Simulation summary

| crystal | system | theory | remark | result |
|---|---|---|---|---|
| stack of α-In2Se3-type Ga2Se3 (fourfold side up), α-In2Se3-type Ga2Se3 (fourfold side down) and α-In2Se3-type Ga2Se3 (fourfold side down) (bottom to top) in AcBbA BcCaB CaAbC stacking | stacking written from the bottom layer up, anion sites capitalized | rev-vdW-DF2 with spin-orbit coupling | not checked against measurements; rough, as the gap is nearly or fully closed | valence band maximum relative to the vacuum above (at 0.29 of the way from Γ to M) -6.163 eV; share of the valence band maximum on layer 1 from the bottom 0.00 %; share of the valence band maximum on layer 2 from the bottom 0.00 %; share of the valence band maximum on layer 3 from the bottom 100 %; conduction band minimum relative to the vacuum above (at Γ) -6.195 eV; share of the conduction band minimum on layer 1 from the bottom 42 % |
| AbBcA BaCcB structure of bilayer α-In2Se3 with octahedral sides in and tetrahedral sides out | 4 GPa pressure applied perpendicular to the layers, first letter is the lowest site, anion sites in capitals | r2SCAN+rVV10 | not checked against measurements; a layer's own planes slip at some shifts, so it may keep its form only by symmetry | valence band maximum relative to the vacuum above (at 0.42 of the way from Γ to K) -4.964 eV; share of the valence band maximum on layer 1 from the bottom 51 %; share of the valence band maximum on layer 2 from the bottom 49 %; conduction band minimum relative to the vacuum above (at Γ) -4.233 eV; share of the conduction band minimum on layer 1 from the bottom 48 %; share of the conduction band minimum on layer 2 from the bottom 52 % |
| bilayer van der Waals heterostructure of SnS2 on GaSe in the antiparallel AbbA CbA configuration | stacking written from the bottom layer up, anion sites capitalized, lattice mismatch fully accommodated by strain | HSE06 on r2SCAN+rVV10 geometries | not checked against measurements | valence band maximum relative to the vacuum above (at 0.24 of the way from Γ to K) -6.344 eV; share of the valence band maximum on layer 1 from the bottom 93 %; share of the valence band maximum on layer 2 from the bottom 7 %; conduction band minimum relative to the vacuum above (at M) -5.024 eV; share of the conduction band minimum on layer 1 from the bottom 2 %; share of the conduction band minimum on layer 2 from the bottom 98 % |
| a bilayer of H-WSTe (Te-W-S from the bottom) on MoSe2 in AbA CbC stacking | sites lettered from the bottom, anions in capitals, strained to a common lattice | rev-vdW-DF2 with spin-orbit coupling | not checked against measurements | valence band maximum relative to the vacuum above (at 0.06 of the way from Γ to K) -5.953 eV; share of the valence band maximum on layer 1 from the bottom 2 %; share of the valence band maximum on layer 2 from the bottom 98 %; conduction band minimum relative to the vacuum above (at K) -5.351 eV; share of the conduction band minimum on layer 1 from the bottom 100 %; share of the conduction band minimum on layer 2 from the bottom 0.00 % |
| 8-layer 3R-MoS2 (AbA BcB CaC AbA BcB CaC AbA BcB) | stacking written from the bottom layer up, anion sites capitalized | rev-vdW-DF2 with spin-orbit coupling | not checked against measurements | valence band maximum relative to the vacuum above (at Γ) -5.617 eV; share of the valence band maximum on layer 1 from the bottom 0.00 %; share of the valence band maximum on layer 2 from the bottom 0.00 %; share of the valence band maximum on layer 3 from the bottom 0.00 %; share of the valence band maximum on layer 4 from the bottom 1 %; share of the valence band maximum on layer 5 from the bottom 7 % |
| bilayer of WSSe (Se-W-S from the bottom) on MoSSe (Se-Mo-S from the bottom) in AbA BaB stacking | stacking written from the bottom layer up, anion sites capitalized, lattice mismatch fully accommodated by strain | r2SCAN+rVV10 | not checked against measurements | valence band maximum relative to the vacuum above (at Γ) -5.918 eV; share of the valence band maximum on layer 1 from the bottom 14 %; share of the valence band maximum on layer 2 from the bottom 86 %; conduction band minimum relative to the vacuum above (at K) -5.181 eV; share of the conduction band minimum on layer 1 from the bottom 100 %; share of the conduction band minimum on layer 2 from the bottom 0.00 % |
| 2L WSe2 (3R, AbA/BcB) | biaxial strain of +2%, stacking sequence read from the bottom up, capital letters denote anions | LDA | not checked against measurements | valence band maximum relative to the vacuum above -5.119 eV; conduction band minimum relative to the vacuum above -4.048 eV |
| a 5-layer stack of WS2 in AbA BcB AbA BaB CbC stacking | sites lettered from the bottom, anions in capitals | rev-vdW-DF2 with spin-orbit coupling | not checked against measurements | valence band maximum relative to the vacuum above (at Γ) -5.277 eV; share of the valence band maximum on layer 1 from the bottom 9 %; share of the valence band maximum on layer 2 from the bottom 38 %; share of the valence band maximum on layer 3 from the bottom 35 %; share of the valence band maximum on layer 4 from the bottom 16 %; share of the valence band maximum on layer 5 from the bottom 2 % |
| stack of MoSe2, MoSe2 and WSe2 (bottom to top) in AbA BcB AbA stacking | stacking written from the bottom layer up, anion sites capitalized, lattice mismatch fully accommodated by strain | rev-vdW-DF2 with spin-orbit coupling | not checked against measurements | valence band maximum relative to the vacuum above (at K) -5.090 eV; share of the valence band maximum on layer 1 from the bottom 0.00 %; share of the valence band maximum on layer 2 from the bottom 0.00 %; share of the valence band maximum on layer 3 from the bottom 100 %; conduction band minimum relative to the vacuum above (at 0.56 of the way from Γ to K) -4.151 eV; share of the conduction band minimum on layer 1 from the bottom 41 % |
| 2L MoSe2 (3R, AbA/BcB) | 4 GPa pressure applied perpendicular to the layers, first letter is the lowest site, anion sites in capitals | LDA | not checked against measurements | valence band maximum relative to the vacuum above -5.024 eV; conduction band minimum relative to the vacuum above -4.256 eV |
| H-WSTe/WSe2 van der Waals bilayer (AbA CaC, upper layer ordered S-W-Te from the interface) | stacking written from the bottom layer up, anion sites capitalized, lattice mismatch fully accommodated by strain | LDA | not checked against measurements | valence band maximum relative to the vacuum above -3.762 eV; conduction band minimum relative to the vacuum above -3.303 eV |
| an antiparallel bilayer of PtSe2 in AbC AcB stacking | at +2% biaxial strain, sites lettered from the bottom, anions in capitals | HSE06 on r2SCAN+rVV10 geometries | not checked against measurements | valence band maximum relative to the vacuum above (at 0.21 of the way from Γ to K) -5.508 eV; share of the valence band maximum on layer 1 from the bottom 52 %; share of the valence band maximum on layer 2 from the bottom 48 %; conduction band minimum relative to the vacuum above (at 0.50 of the way from Γ to M) -4.457 eV; share of the conduction band minimum on layer 1 from the bottom 46 %; share of the conduction band minimum on layer 2 from the bottom 55 % |
| a bilayer of MoSSe (S-Mo-Se from the bottom) in AbA BcB stacking | sites lettered from the bottom, anions in capitals | optB86b-vdW | not checked against measurements | valence band maximum relative to the vacuum above -4.722 eV; conduction band minimum relative to the vacuum above -3.791 eV |
| R-type (AbA BcB) heterobilayer of WSSe atop MoSe2 (S-W-Se with S at the interface) | stacking written from the bottom layer up, anion sites capitalized, lattice mismatch fully accommodated by strain | LDA | not checked against measurements | valence band maximum relative to the vacuum above -4.701 eV; conduction band minimum relative to the vacuum above -3.660 eV |
| an antiparallel bilayer of PtSe2 on GaSe in AbbA CbA stacking | sites lettered from the bottom, anions in capitals, strained to a common lattice | HSE06 on r2SCAN+rVV10 geometries | not checked against measurements | valence band maximum relative to the vacuum above (at 0.21 of the way from Γ to K) -5.935 eV; share of the valence band maximum on layer 1 from the bottom 43 %; share of the valence band maximum on layer 2 from the bottom 57 %; conduction band minimum relative to the vacuum above (at 0.48 of the way from Γ to M) -4.185 eV; share of the conduction band minimum on layer 1 from the bottom 4 %; share of the conduction band minimum on layer 2 from the bottom 96 % |
| 5-layer stack of BN in Ab Ca Ab Ca Ac stacking | stacking written from the bottom layer up, anion sites capitalized | HSE06 on r2SCAN+rVV10 geometries | not checked against measurements | valence band maximum relative to the vacuum above (at 0.95 of the way from Γ to K) -6.626 eV; share of the valence band maximum on layer 1 from the bottom 0.00 %; share of the valence band maximum on layer 2 from the bottom 0.00 %; share of the valence band maximum on layer 3 from the bottom 1 %; share of the valence band maximum on layer 4 from the bottom 38 %; share of the valence band maximum on layer 5 from the bottom 61 % |